Simulation summary

formula	space group	case	method	remark	result	observed
Y2Sc2AlN5	Cm	-	revPBE	doubtful: it includes the strain energy of another functional's geometry	formation energy per atom -1.62 eV per atom	-
zinc-blende CdTe	F-43m	+1.2% uniaxial strain along [110]	PBE	-	conduction-band effective mass 0.05 m₀	unstrained CdTe (zincblende, F-43m): electron mass 0.1 m_e